Simulation summary

Within r2SCAN, Bi4O7 (space group P212121) is found to have a high-frequency dielectric constant of 6.51.
CuI$_{3}$ (space group #8) was studied in r2SCAN+rVV10, where its average volume per atom equals 34 Å³ per atom.